We ran PET-OMAD-S (machine-learned potential) on Cl6 Nb1 Rb1 (R3̄) and found that its bulk modulus is 9 GPa. We ran SevenNet-0 (machine-learned potential) on Zr2TiNb2N5 (I4mm) and found that its bulk modulus is 297 GPa.